Crystal & Case & Functional & Remark & Core-level Zn 2p3/2 binding energy (from the vacuum level of the adsorbate-free surface, calibrated to one measured line) [eV] \\
\hline
clean a-InGaZnO4 slab & surface Zn atom (bonded to H and 3 O; 1.6 Å below the adsorbate-free surface's top heavy atom) beside intact adsorbed SiH3(NiPr2), coverage 0.86 per nm² & r2SCAN ΔSCF on r2SCAN+rVV10 geometries & its lab check passed, but had no case like this; one small patch, and a learned potential made the glass; partly dissociated, with a bond stretched by over 18%; its calibration, in a metal, may not carry over; at best metastable, as a reacted form is lower; a bond of the surface opens & 1027.26 \\